{"compound": "Rh8 Sn1", "space_group": "I4/mmm", "method": "r2SCAN", "states at the Fermi level [per eV per atom]": 1.29}
{"compound": "Ca1 Rh2 Y1 Zn1", "space_group": "Imm2", "method": "r2SCAN", "states at the Fermi level [per eV per atom]": 0.44}
{"compound": "NiPt2Ag", "space_group": "R-3m", "method": "r2SCAN", "states at the Fermi level [per eV per atom]": 0.66}
{"compound": "In1 Pd1", "space_group": "Cmcm", "method": "r2SCAN", "states at the Fermi level [per eV per atom]": 0.33}
{"compound": "ordered CaRh2Sn1.5Ge0.5", "space_group": "P-4m2", "method": "r2SCAN", "states at the Fermi level [per eV per atom]": 0.48}
{"compound": "Fe1 V1 Zn1", "space_group": "P3m1", "method": "r2SCAN", "states at the Fermi level [per eV per atom]": 0.53}
{"compound": "VCoB3", "space_group": "Cmcm", "method": "r2SCAN", "states at the Fermi level [per eV per atom]": 0.34}
{"compound": "B2 GdAu", "method": "r2SCAN", "states at the Fermi level [per eV per atom]": 0.53}
{"compound": "Cu5 Pd1 Sc6", "space_group": "Cmmm", "method": "r2SCAN", "states at the Fermi level [per eV per atom]": 0.63}
{"compound": "In1 Ni12 Sn3", "space_group": "P4/mmm", "method": "r2SCAN", "states at the Fermi level [per eV per atom]": 0.63}
{"compound": "Ti2V2Ga", "space_group": "C2/m", "method": "r2SCAN", "states at the Fermi level [per eV per atom]": 0.62}
{"compound": "Mn2O2Se", "space_group": "I4/mmm", "method": "r2SCAN", "states at the Fermi level [per eV per atom]": 0.23}